## low-density amorphous InGaZnO4 (5.53 g/cm³), 11 non-hydroxyl O atoms (those within 4 Å of the defect) at interstitial H (charge -1; as a hydroxyl; nearest metals Ga at 2.6 Å, Ga at 2.7 Å, Zn at 2.8 Å, In at 2.9 Å and In at 3.0 Å)
r2SCAN meta-GGA results
remark: not checked against measurements; a learned potential made the glass; metals trap two of the electrons, and in HSE06 such forms are almost never as stable as charge +1; includes a lasting rearrangement of the glass; without the cell's charged background, about 0.2 eV higher per unit of positive charge
average initial-state O 1s BE shift vs. the same atoms in the defect-free cell: -0.20 eV